Computed values

| formula | theory | remark | result |
|---|---|---|---|
| interstitial H in amorphous In-Ga-Zn oxide (In:Ga:Zn = 1:1:2) | DD-PBE0 | a learned potential made the glass; not checked against measurements; some of its traps are shallow in r2SCAN, and may ionise in a larger cell | standard deviation over sites of the transition level (+1/-1) 0.23 eV; standard deviation over sites of the transition level (+1/-1, after any downhill hop at each charge) 0.23 eV |
| F on O's site in amorphous In-Zn oxide (In:Zn = 1:5) | DFT-HSE06 | a learned potential made the glass; not checked against measurements; some of its traps are shallow in r2SCAN, and may ionise in a larger cell | standard deviation over sites of the transition level (+1/-1) 0.25 eV |